DFT (r2SCAN) gives the (101) face of HfSi (hafnium monosilicide) [Cmcm, no. 63] a surface formation energy of 1.62 J m-2. DFT (r2SCAN) gives Mn2Pd4InSb(11-20) surface [R-3m, no. 166] a surface formation energy of 1.04 J m-2. r2SCAN+rVV10 predicts that the (110) face of VAs (vanadium arsenide) [P63/mmc, no. 194] has a surface formation energy of 1.69 J m-2. r2SCAN+U gives åkermanite-type Ba2MnGe2O7(101) surface a surface formation energy of 0.80 J m-2. DFT (r2SCAN) gives the (10-11) face of TaN (tantalum nitride) [P63/mmc, no. 194] a surface formation energy of 1.37 J m-2. DFT (r2SCAN) gives Pd16B3(40-1) surface [C2/c, no. 15] a surface formation energy of 1.62 J m-2. DFT (r2SCAN) predicts that Ta3Ge2(201) surface [P4/mbm, no. 127] has a surface formation energy of 1.76 J m-2. DFT (r2SCAN) gives DyCu4Hg(211) surface [F-43m, no. 216] a surface formation energy of 1.56 J m-2. r2SCAN+rVV10 gives C14 Laves phase YRe2(10-10) surface a surface formation energy of 2.42 J m-2. DFT (r2SCAN) gives BiTa7O19(10-10) surface [P-6c2, no. 188] a surface formation energy of 1.13 J m-2. DFT (r2SCAN) predicts that Hf15PdC8N8(10-1) surface [P1, no. 1] has a surface formation energy of 2.35 J m-2. r2SCAN+rVV10 predicts that Pd2BiTe(10-10) surface [P-6m2, no. 187] has a surface formation energy of 0.84 J m-2. r2SCAN+rVV10 gives Hg4TeSe3(010) surface [Pmn21, no. 31] a surface formation energy of 0.24 J m-2. DFT (r2SCAN) gives Lu3Fe7Co2(02-21) surface [R-3m, no. 166] a surface formation energy of 1.93 J m-2. DFT (r2SCAN) gives Li3Al2(0001) surface [R-3m, no. 166] a surface formation energy of 0.67 J m-2. DFT (r2SCAN) gives the (11-20) surface of Fe5Co4Ge [R-3m] a surface formation energy of 2.44 J m-2.